regular O atom (as a self-trapping site) near the interface of amorphous HfO2 on amorphous In3GaZn2O8, a-In3GaZn2O8 side, 1.3 Å from interface 1, local coordination 1 Hf + 2 In
functional: HISS
remark: one site in one model; the glass itself may hold the carrier; the same calculation in HSE06 missed its lab check
Et − Ev (+2/0), a-In3GaZn2O8: 0.56 eV

interstitial O atom in the vicinity of the a-Al2O3/a-In3GaZn2O8 interface, 2.7 Å into the amorphous In3GaZn2O8 from interface 1, bonded to 1 In + 1 O + 1 Zn at charge +1, bonded to 2 Ga + 1 In at charge -2
functional: HSE06
remark: one site in one model; a metastable level; the glass itself may hold the carrier; not converged with the cell's size; this method missed its lab check
Et − Ev (-1/-2), a-In3GaZn2O8: 0.95 eV
CTL (-1/-2) depth below the a-In3GaZn2O8 CBM: 1.31 eV
Et − Ev (-1/-2), a-Al2O3: 0.79 eV
CTL (-1/-2) depth below the a-Al2O3 CBM: 4.65 eV